Computed values

| crystal | symmetry | functional | theoretical band gap Eg [eV] |
|---|---|---|---|
| VAsP | C2/m | PBEsol | 0.00 |